crystal & symmetry & functional & result \\
\hline
Ba3SiO & P63/m & HSE & calculated direct gap E$_g$^dir 1.14 eV; ρ 4.90 g/cc \\
CsNaZnTe2 & C2/c & HSE & calculated direct gap E$_g$^dir 2.74 eV \\
NaBF$_4$ (sodium fluoborate) & #88 & r²SCAN & calculated direct gap E$_g$^dir 9.19 eV \\
Hg$_5$As$_2$Br$_4$ & #82 & r2SCAN+rVV10 & calculated direct gap E$_g$^dir 1.67 eV \\
InZrCl$_4$F & #59 & HSE & calculated direct gap E$_g$^dir 3.38 eV \\
Sr2Mg2AgP3 & P63/mmc & HSE & calculated direct gap E$_g$^dir 1.57 eV \\
NaLiZnTe$_2$ & #119 & HSE & calculated direct gap E$_g$^dir 2.21 eV \\
HgSc2O4 & Fd-3m, No. 227 & HSE & calculated direct gap E$_g$^dir 2.98 eV; calculated electronic band gap E$_g$ with SOC included 2.92 eV; ρ 6.33 g/cc; signed distance to the hull of all other phases (positive above) 34 meV atom⁻¹ \\